{"compound": "Cu", "space_group": "Fm-3m", "system": "adsorbed N* on the (111) facet, unreconstructed, with the B step (close-packed, with a triangular microfacet), on the vicinal (332) surface with terraces 11.7 Å wide, one N per 7.6 Å of step, with N at the step, in an fcc hollow, bonded to 2 Cu of the step's edge and 1 Cu of the terrace", "method": "r2SCAN+rVV10 on rescaled PBEsol geometries", "remark": "not checked against measurements", "ΔE vs. lowest-energy terrace site [eV]": -0.26}